Compound, Case, Theory, Remark, Dissociation energy at 0 K [eV]
vapor-phase Cr(CO)4(NH3) splitting into neutral Cr(CO)4 and NH3 fragments, -, B2GP-PLYP-D3(BJ)//ωB97X-D3(BJ), not checked against measurements, 1.58
the gas-phase dissociation Cu(acac)(thf) → Cu(acac) + THF, "acac: acetylacetonato, thf: tetrahydrofuran", ωB97M-V//ωB97X-D3(BJ), not checked against measurements, 0.87
gas-phase dissociation Nb(NtBu)(OH) → Nb(NtBu) + OH, -, CCSD(T)//ωB97X-D3(BJ), not checked against measurements; a ground state's spin is unsure, 4.89
gas-phase dissociation WCl5(NHtBu) → WCl4(NHtBu) + Cl, -, ωB97M-V//ωB97X-D3(BJ), not checked against measurements, 1.76